Calculated properties

| Crystal | Space group | System | Functional | Remark | Result |
|---|---|---|---|---|---|
| AsCdNTh | R-3m, #166 | -1.5% [11-20] uniaxial strain | r2SCAN+rVV10 | - | energy difference ΔE with respect to the unstrained lattice 1.873 meV/atom; longitudinal stress in uniaxial tension (+) or compression (−) -1.939 GPa |
| Y3Ru2Au | P4/mmm | +3% uniaxial strain along [100] | r2SCAN-L | doubtful | energy difference ΔE with respect to the unstrained lattice 7.072 meV/atom |
| palladinite (palladium monoxide) | - | +2% [001] uniaxial strain | OFR2 | - | energy difference ΔE with respect to the unstrained lattice 2.858 meV/atom; longitudinal stress in uniaxial tension (+) or compression (−) 3.479 GPa |
| gold | Fm-3m, #225 | +1.5% [001] uniaxial strain | r2SCAN+SOC | doubtful: the k-mesh, or the interpolation on it, may be too coarse | energy difference ΔE with respect to the unstrained lattice -0.378 meV/atom; longitudinal stress in uniaxial tension (+) or compression (−) 0.186 GPa |